Relaxed structures from a DFT study of Be on Si's site at the 90° Shockley partial in Si (Fd-3m)

They can include metastable forms and reference structures, such as a clean host or a free molecule. Learned potentials proposed many of the starting structures, and made any amorphous part.

The defect in the dipole's cell (BeSi575, charge -1, net moment 1 μB), relaxed in r2SCAN:
576
Lattice="18.8602 -18.9094 0.0129 21.0645 18.9094 -0.0214 0 0 15.3992" pbc="T T T"
Si 19.64 -16.15 0.017
Si 21.828 -15.347 0.018
Si 15.059 -13.012 0.008
Si 21.737 -12.989 0.012
Si 17.282 -12.21 0.013
Si 23.922 -12.157 0.011
Si 10.543 -9.899 0.008
Si 17.257 -9.844 0.01
Si 23.901 -9.814 0.008
Si 19.484 -9.054 0.01
Si 19.519 -6.693 0.01
Si 26.133 -6.687 0
Si 8.26 -5.89 0.007
Si 15.066 -5.904 0.004
Si 21.748 -5.899 0.008
Si 28.345 -5.914 0.023
Si 28.395 -3.566 0.03
Si 15.168 -3.536 0.003
Si 21.857 -3.54 0.009
Si 3.682 -2.758 0.019
Si 17.442 -2.758 0.004
Si 24.092 -2.744 0.001
Si 17.74 -0.407 0.013
Si 1.085 0.396 0.029
Si 19.979 0.398 -0.005
Si 20.26 2.748 0.005
Si 34.008 2.688 -0.006
Si 7.34 2.792 0.001
Si 13.743 2.896 0.016
Si 22.509 3.542 0.004
Si 36.216 3.533 0.002
Si 15.952 3.607 0.006
Si 29.344 5.77 0.016
Si 16.014 5.943 0.009
Si 22.617 5.901 0.003
Si 18.225 6.71 0.003
Si 24.863 6.674 0.004
Si 24.892 9.041 0.002
Si 11.643 9.07 -0.01
Si 18.248 9.057 0.005
Si 13.848 9.835 0.025
Si 20.457 9.848 -0.002
Si 27.129 9.822 0.011
Si 20.424 12.203 -0.003
Si 27.103 12.198 -0.001
Si 16.025 12.941 -0.008
Si 22.633 12.994 -0.006
Si 22.539 15.353 -0.007
Si 18.114 16.129 -0.008
Si 3.35 -0.398 0.08
Si 7.631 0.428 0.07
Si 13.827 12.17 0.057
Si 30.605 -2.816 0.151
Si 13.349 0.613 0.263
Si 31.171 -0.568 0.657
Si 11.135 0.617 1.254
Si 33.361 -0.605 1.674
Si 11.72 -3.431 1.804
Si 10.577 2.869 1.759
Si 16.323 -16.149 1.939
Si 18.523 -15.347 1.943
Si 18.418 -12.99 1.935
Si 25.024 -12.956 1.922
Si 13.886 -12.268 1.932
Si 20.626 -12.198 1.935
Si 13.888 -9.874 1.926
Si 20.596 -9.841 1.932
Si 27.187 -9.813 1.907
Si 9.429 -9.059 1.935
Si 16.127 -9.069 1.937
Si 29.405 -9.086 1.926
Si 22.805 -9.039 1.934
Si 29.402 -6.765 1.933
Si 9.435 -6.65 1.926
Si 16.166 -6.691 1.94
Si 22.836 -6.689 1.932
Si 18.413 -5.909 1.937
Si 25.052 -5.903 1.926
Si 11.686 -5.833 1.866
Si 25.146 -3.551 1.928
Si 4.835 -3.536 1.948
Si 18.52 -3.544 1.94
Si 33.756 -2.896 1.934
Si 20.772 -2.751 1.93
Si 14.057 -2.704 1.907
Si 21.048 -0.398 1.915
Si 27.623 -0.419 1.884
Si 23.318 0.393 1.866
Si 37.716 0.401 1.919
Si 23.613 2.743 1.924
Si 4.076 2.762 1.933
Si 16.965 2.757 1.936
Si 32.716 3.365 1.914
Si 19.192 3.545 1.933
Si 25.901 3.489 1.915
Si 6.227 3.61 1.904
Si 12.71 3.732 1.921
Si 32.711 5.781 1.909
Si 19.296 5.901 1.929
Si 25.984 5.865 1.922
Si 12.733 6.041 1.93
Si 28.25 6.616 1.944
Si 14.947 6.744 1.934
Si 21.521 6.696 1.927
Si 8.341 6.773 1.862
Si 28.263 9.016 1.934
Si 14.952 9.072 1.945
Si 21.555 9.056 1.926
Si 17.153 9.848 1.93
Si 23.781 9.844 1.924
Si 17.119 12.19 1.93
Si 23.756 12.209 1.923
Si 19.312 12.987 1.924
Si 25.98 13.007 1.924
Si 19.216 15.336 1.918
Si 21.4 16.143 1.917
Si 21.086 18.502 1.928
Si 31.592 -5.992 2.017
Si 27.362 -2.774 1.958
Si 7.059 -2.708 1.955
Si 14.53 -0.374 2.009
Si 4.481 0.415 2
Si 16.748 0.401 1.961
Si 30.348 2.663 1.995
Si 31.574 -3.663 2.087
Si 6.794 -0.34 2.106
Si 29.821 0.351 2.323
Si 11.234 -0.343 3.462
Si 34.261 0.339 3.686
Si 9.468 3.686 3.694
Si 26.089 -9.064 3.839
Si 12.773 -9.04 3.843
Si 12.792 -6.639 3.823
Si 24.08 -2.754 3.849
Si 10.661 -2.652 3.752
Si 24.301 -0.4 3.824
Si 36.571 -0.417 3.789
Si 1.107 0.405 3.847
Si 26.52 0.375 3.776
Si 33.978 2.704 3.818
Si 13.683 2.784 3.827
Si 22.516 3.54 3.847
Si 36.205 3.527 3.832
Si 22.626 5.904 3.848
Si 9.449 6.012 3.764
Si 31.604 6.621 3.846
Si 24.873 6.683 3.842
Si 24.909 9.058 3.844
Si 27.15 9.856 3.849
Si 20.415 12.193 3.849
Si 27.146 12.249 3.844
Si 22.622 12.985 3.845
Si 22.522 15.341 3.841
Si 18.111 16.146 3.84
Si 19.648 -16.146 3.868
Si 21.833 -15.342 3.869
Si 15.059 -13.016 3.854
Si 21.732 -12.991 3.861
Si 17.283 -12.217 3.859
Si 23.924 -12.191 3.856
Si 10.545 -9.883 3.858
Si 17.26 -9.852 3.857
Si 23.89 -9.848 3.855
Si 19.486 -9.061 3.857
Si 19.522 -6.701 3.856
Si 26.095 -6.736 3.851
Si 28.31 -6.031 3.856
Si 15.053 -5.874 3.862
Si 21.747 -5.902 3.856
Si 8.324 -5.811 3.86
Si 28.334 -3.723 3.864
Si 34.82 -3.612 3.884
Si 15.129 -3.496 3.869
Si 21.853 -3.547 3.852
Si 8.312 -3.394 3.852
Si 3.657 -2.766 3.863
Si 17.422 -2.744 3.866
Si 3.338 -0.405 3.87
Si 17.724 -0.393 3.922
Si 13.431 0.425 3.9
Si 19.995 0.396 3.873
Si 20.267 2.749 3.857
Si 26.983 2.704 3.873
Si 7.295 2.894 3.856
Si 15.899 3.556 3.856
Si 29.349 5.815 3.906
Si 15.99 5.909 3.859
Si 18.206 6.688 3.852
Si 11.641 6.778 3.852
Si 18.237 9.038 3.851
Si 11.637 9.099 3.859
Si 13.854 9.826 3.877
Si 20.445 9.837 3.851
Si 13.838 12.151 3.908
Si 16.021 12.957 3.864
Si 30.467 -2.859 4.029
Si 29.326 3.415 3.967
Si 7.705 0.603 4.122
Si 29.911 -0.608 4.533
Si 9.909 0.608 5.123
Si 27.697 -0.605 5.528
Si 10.445 2.853 5.627
Si 11.711 -3.439 5.738
Si 33.415 -0.428 5.718
Si 37.701 0.395 5.707
Si 8.355 6.753 5.714
Si 21.106 18.51 5.743
Si 16.296 -16.156 5.784
Si 18.505 -15.358 5.791
Si 18.41 -12.999 5.788
Si 25.022 -12.942 5.796
Si 13.936 -12.213 5.781
Si 20.619 -12.208 5.787
Si 20.587 -9.852 5.785
Si 13.913 -9.837 5.768
Si 27.194 -9.823 5.76
Si 9.429 -9.055 5.786
Si 16.148 -9.051 5.78
Si 22.795 -9.057 5.78
Si 29.399 -9.058 5.795
Si 9.434 -6.653 5.783
Si 16.181 -6.684 5.777
Si 22.819 -6.71 5.782
Si 29.398 -6.735 5.804
Si 31.602 -5.992 5.845
Si 18.426 -5.906 5.781
Si 25.029 -5.938 5.776
Si 11.681 -5.837 5.762
Si 4.82 -3.552 5.778
Si 25.094 -3.602 5.78
Si 18.535 -3.547 5.779
Si 27.303 -2.888 5.771
Si 33.706 -2.79 5.786
Si 7.03 -2.712 5.77
Si 14.018 -2.697 5.818
Si 20.786 -2.749 5.78
Si 21.068 -0.4 5.791
Si 4.322 0.408 5.821
Si 16.589 0.407 5.846
Si 23.308 0.405 5.773
Si 4.081 2.773 5.782
Si 16.95 2.751 5.785
Si 23.599 2.756 5.78
Si 19.184 3.539 5.777
Si 25.874 3.527 5.779
Si 32.856 3.502 5.782
Si 6.236 3.632 5.8
Si 12.657 3.587 5.754
Si 12.701 5.934 5.763
Si 19.292 5.898 5.776
Si 25.97 5.894 5.777
Si 32.778 5.875 5.771
Si 14.913 6.701 5.784
Si 21.52 6.688 5.772
Si 28.228 6.662 5.802
Si 14.934 9.043 5.799
Si 21.554 9.048 5.773
Si 28.255 9.047 5.782
Si 17.144 9.816 5.777
Si 23.78 9.834 5.77
Si 17.122 12.157 5.774
Si 23.751 12.199 5.767
Si 19.307 12.987 5.771
Si 25.973 12.994 5.767
Si 19.218 15.344 5.766
Si 21.406 16.146 5.767
Si 31.578 -3.669 5.903
Si 6.53 -0.376 5.882
Si 14.266 -0.335 5.946
Si 30.628 2.683 5.882
Si 31.231 0.377 6.182
Si 9.816 -0.374 7.309
Si 26.782 0.341 7.547
Si 10.41 -2.684 7.596
Si 24.459 -0.404 7.643
Si 34.518 0.372 7.605
Si 9.464 3.679 7.587
Si 9.44 6.003 7.641
Si 19.642 -16.149 7.716
Si 21.829 -15.347 7.717
Si 15.067 -13.001 7.714
Si 21.737 -12.989 7.713
Si 17.288 -12.205 7.715
Si 23.921 -12.158 7.712
Si 10.547 -9.874 7.715
Si 17.261 -9.839 7.712
Si 23.899 -9.816 7.708
Si 12.783 -9.059 7.696
Si 19.486 -9.052 7.711
Si 26.107 -9.032 7.686
Si 12.814 -6.673 7.674
Si 19.521 -6.691 7.711
Si 26.13 -6.691 7.702
Si 8.261 -5.889 7.709
Si 15.07 -5.899 7.705
Si 21.749 -5.898 7.709
Si 28.342 -5.921 7.725
Si 28.389 -3.575 7.734
Si 34.811 -3.633 7.684
Si 8.187 -3.515 7.698
Si 15.17 -3.532 7.704
Si 21.858 -3.539 7.71
Si 3.682 -2.757 7.718
Si 17.444 -2.756 7.705
Si 24.093 -2.747 7.703
Si 17.741 -0.406 7.713
Si 36.727 -0.411 7.663
Si 1.086 0.397 7.729
Si 19.981 0.398 7.696
Si 20.257 2.748 7.704
Si 27.024 2.703 7.668
Si 34.008 2.707 7.717
Si 7.34 2.792 7.701
Si 13.742 2.896 7.717
Si 29.336 3.433 7.743
Si 22.506 3.544 7.704
Si 36.221 3.543 7.703
Si 15.95 3.608 7.707
Si 29.354 5.83 7.715
Si 16.013 5.944 7.709
Si 22.614 5.903 7.701
Si 31.606 6.634 7.698
Si 11.644 6.746 7.683
Si 18.224 6.71 7.703
Si 24.859 6.678 7.703
Si 24.891 9.045 7.7
Si 11.642 9.07 7.692
Si 18.248 9.056 7.705
Si 13.848 9.834 7.726
Si 20.456 9.848 7.698
Si 27.126 9.831 7.708
Si 20.423 12.204 7.695
Si 27.102 12.205 7.697
Si 16.023 12.942 7.689
Si 22.632 12.995 7.694
Si 22.539 15.353 7.692
Si 18.107 16.134 7.689
Si 3.351 -0.398 7.78
Si 7.632 0.428 7.77
Si 13.826 12.168 7.761
Si 30.602 -2.838 7.864
Si 13.349 0.613 7.963
Si 31.136 -0.592 8.375
Si 11.135 0.617 8.955
Si 33.346 -0.607 9.367
Si 11.721 -3.43 9.505
Si 10.577 2.869 9.459
Si 16.325 -16.15 9.64
Si 18.524 -15.347 9.641
Si 18.419 -12.99 9.638
Si 25.024 -12.955 9.622
Si 13.888 -12.265 9.637
Si 20.627 -12.197 9.636
Si 13.889 -9.872 9.629
Si 20.597 -9.841 9.633
Si 27.188 -9.812 9.608
Si 9.43 -9.054 9.644
Si 16.129 -9.067 9.639
Si 29.405 -9.083 9.628
Si 22.805 -9.038 9.635
Si 29.403 -6.761 9.637
Si 16.167 -6.69 9.641
Si 22.838 -6.687 9.633
Si 9.436 -6.647 9.63
Si 18.414 -5.908 9.637
Si 25.053 -5.9 9.627
Si 11.687 -5.831 9.569
Si 4.835 -3.536 9.648
Si 18.521 -3.543 9.64
Si 25.148 -3.549 9.631
Si 33.753 -2.896 9.628
Si 14.058 -2.704 9.608
Si 20.773 -2.749 9.631
Si 21.053 -0.398 9.615
Si 27.621 -0.414 9.595
Si 23.326 0.394 9.569
Si 37.714 0.4 9.614
Si 23.619 2.745 9.615
Si 4.077 2.762 9.633
Si 16.965 2.757 9.636
Si 32.719 3.371 9.636
Si 19.192 3.546 9.633
Si 25.91 3.492 9.619
Si 6.227 3.611 9.604
Si 12.71 3.732 9.621
Si 32.713 5.787 9.623
Si 19.296 5.901 9.628
Si 25.984 5.869 9.615
Si 12.733 6.04 9.631
Si 14.948 6.743 9.635
Si 21.521 6.696 9.627
Si 8.342 6.774 9.562
Si 28.261 9.029 9.629
Si 14.952 9.071 9.646
Si 21.556 9.056 9.625
Si 17.153 9.848 9.629
Si 23.781 9.844 9.624
Si 17.119 12.191 9.627
Si 23.756 12.209 9.622
Si 19.312 12.987 9.621
Si 25.98 13.006 9.625
Si 19.215 15.337 9.613
Si 21.4 16.142 9.615
Si 21.085 18.501 9.624
Si 31.594 -5.994 9.724
Si 27.363 -2.769 9.66
Si 7.06 -2.708 9.655
Si 14.53 -0.374 9.709
Si 4.482 0.415 9.699
Si 16.748 0.401 9.661
Si 28.244 6.636 9.653
Si 31.574 -3.665 9.803
Si 6.795 -0.34 9.805
Si 30.352 2.686 9.75
Si 29.811 0.373 10.034
Si 11.234 -0.343 11.162
Si 34.263 0.324 11.383
Si 9.467 3.686 11.394
Si 26.096 -9.053 11.54
Si 12.768 -9.047 11.547
Si 12.791 -6.644 11.525
Si 10.66 -2.652 11.453
Si 24.082 -2.748 11.55
Si 24.314 -0.394 11.528
Si 36.572 -0.423 11.484
Si 1.107 0.405 11.544
Si 26.531 0.397 11.487
Si 33.98 2.685 11.535
Si 13.684 2.784 11.527
Si 22.523 3.539 11.545
Si 36.204 3.516 11.531
Si 22.629 5.903 11.546
Si 9.449 6.012 11.464
Si 24.876 6.68 11.543
Si 18.237 9.039 11.55
Si 24.91 9.056 11.543
Si 20.415 12.193 11.547
Si 27.146 12.246 11.545
Si 22.622 12.984 11.545
Si 22.521 15.34 11.54
Si 18.115 16.142 11.537
Si 19.648 -16.146 11.567
Si 21.834 -15.34 11.569
Si 15.053 -13.027 11.559
Si 21.735 -12.988 11.561
Si 17.277 -12.221 11.561
Si 23.928 -12.187 11.557
Si 10.544 -9.897 11.564
Si 17.258 -9.856 11.558
Si 23.896 -9.841 11.555
Si 19.484 -9.062 11.558
Si 19.522 -6.701 11.557
Si 26.107 -6.721 11.552
Si 28.322 -6.004 11.558
Si 15.051 -5.877 11.563
Si 21.747 -5.901 11.556
Si 8.323 -5.811 11.563
Si 28.356 -3.686 11.57
Si 34.822 -3.612 11.579
Si 15.128 -3.498 11.569
Si 21.855 -3.545 11.553
Si 8.312 -3.394 11.553
Si 3.657 -2.767 11.563
Si 17.422 -2.744 11.566
Si 3.338 -0.406 11.569
Si 17.725 -0.394 11.621
Si 13.431 0.425 11.6
Si 19.997 0.396 11.573
Si 20.272 2.749 11.554
Si 27.013 2.728 11.566
Si 7.295 2.894 11.556
Si 15.9 3.556 11.557
Si 29.331 5.799 11.592
Si 15.991 5.909 11.559
Si 31.587 6.601 11.559
Si 18.207 6.688 11.552
Si 11.641 6.779 11.552
Si 11.638 9.1 11.559
Si 13.856 9.824 11.578
Si 20.446 9.837 11.551
Si 27.151 9.854 11.553
Si 13.841 12.149 11.611
Si 16.023 12.956 11.562
Si 30.488 -2.799 11.737
Si 7.705 0.603 11.822
Si 29.355 3.416 11.751
Si 29.961 -0.511 12.275
Si 9.908 0.608 12.823
Si 27.724 -0.571 13.241
Si 10.445 2.853 13.327
Si 11.71 -3.441 13.438
Si 33.421 -0.444 13.423
Si 37.702 0.39 13.404
Si 8.356 6.755 13.414
Si 21.106 18.509 13.441
Si 16.297 -16.16 13.484
Si 18.505 -15.36 13.49
Si 18.409 -13.001 13.488
Si 25.023 -12.94 13.495
Si 13.896 -12.26 13.48
Si 20.619 -12.207 13.487
Si 13.896 -9.869 13.468
Si 20.588 -9.851 13.485
Si 27.196 -9.82 13.46
Si 9.426 -9.063 13.487
Si 16.134 -9.069 13.48
Si 22.797 -9.053 13.479
Si 29.4 -9.054 13.493
Si 9.433 -6.659 13.484
Si 16.174 -6.696 13.477
Si 22.823 -6.705 13.481
Si 29.4 -6.729 13.503
Si 31.604 -5.984 13.542
Si 18.42 -5.912 13.48
Si 25.035 -5.927 13.476
Si 11.679 -5.84 13.462
Si 4.819 -3.554 13.479
Si 18.532 -3.551 13.479
Si 25.105 -3.589 13.479
Si 27.313 -2.857 13.472
Si 20.783 -2.751 13.479
Si 33.719 -2.8 13.489
Si 7.029 -2.711 13.469
Si 14.017 -2.699 13.517
Si 21.068 -0.401 13.49
Si 4.32 0.408 13.52
Si 16.589 0.407 13.545
Si 23.307 0.406 13.473
Si 4.08 2.773 13.481
Si 16.953 2.75 13.484
Si 23.605 2.756 13.479
Si 32.763 3.34 13.474
Si 19.188 3.538 13.476
Si 25.881 3.52 13.478
Si 6.236 3.633 13.499
Si 12.657 3.587 13.454
Si 32.736 5.769 13.469
Si 12.702 5.933 13.462
Si 19.295 5.898 13.476
Si 25.974 5.887 13.477
Si 28.234 6.648 13.504
Si 14.914 6.7 13.484
Si 21.523 6.686 13.472
Si 14.936 9.041 13.499
Si 21.556 9.047 13.472
Si 28.255 9.034 13.485
Si 17.145 9.817 13.476
Si 23.782 9.831 13.471
Si 17.123 12.158 13.473
Si 23.751 12.197 13.467
Si 19.309 12.985 13.471
Si 25.973 12.991 13.468
Si 19.22 15.341 13.466
Si 21.407 16.146 13.466
Si 31.583 -3.657 13.598
Si 6.528 -0.375 13.582
Si 14.266 -0.336 13.646
Be 30.534 2.704 13.562
Si 31.323 0.516 13.914
Si 9.815 -0.374 15.008
Si 26.774 0.357 15.249
Si 10.409 -2.685 15.294
Si 24.458 -0.403 15.343
Si 34.538 0.36 15.308
Si 29.352 3.363 15.348
Si 9.464 3.679 15.286
Si 9.441 6.003 15.34
Si 12.775 -9.072 15.393
Si 26.108 -9.028 15.385
Si 12.811 -6.682 15.371
Si 34.816 -3.636 15.39
Si 8.186 -3.515 15.397
Si 36.741 -0.418 15.366
Si 27.03 2.715 15.38
Si 31.586 6.6 15.383
Si 11.645 6.747 15.381
